Calculated properties

We ran a mean-field microkinetic model on RPBE//rev-vdW-DF2 (worse than guessing on published processes) on the thermal Ir ALD recipe on Ir(111) with Ir(HFAC)(CO)₂ dosed first and CH₃CH₂OH second (doses: 10 Pa for 2 s then 100 Pa for 10 s, with 5 s purges, hfac: hexafluoroacetylacetonate) (remark: this model missed its lab check; the model has no sink for the precursor's carbon, so any that stays limits growth; no growth of Ir; that may be false, as this functional puts deposition too far uphill) and found that its net growth per cycle (GPC) of Ir at 100 °C is 0.00 atoms/nm², its net growth per cycle (GPC) of Ir at 200 °C is 0.00 atoms/nm² and its net growth per cycle (GPC) of Ir at 300 °C is 0.00 atoms/nm².